Simulation summary

## Fe6AsP2 in P-6
DFT-r2SCAN results
total magnetic moment per atom: 1.1 μB/atom

## CoCu4 in C2/m
DFT-PBEsol results
total magnetic moment per atom: 0.3 μB/atom

## Ba2SbVO6 in Fm-3m
PBE+U results
total magnetic moment per atom: 0.2 μB/atom

## inverse Heusler Mn2RuSi
DFT-PBEsol results
remark: doubtful
total magnetic moment per atom: 0.5 μB/atom

## NiFe (10-10) in R-3m, 5.7 Å thick
DFT (LDA) results
total magnetic moment per atom: 1.7 μB/atom

## NbV3O8 in P2/m
DFT-PBEsol results
total magnetic moment per atom: 0.3 μB/atom

## BaSrRhO4 in I4mm
DFT (LDA) results
total magnetic moment per atom: 0.0 μB/atom

## IrMn (110) in P4/mmm, 3.7 Å thick
DFT-PBEsol results
remark: doubtful
total magnetic moment per atom: 1.6 μB/atom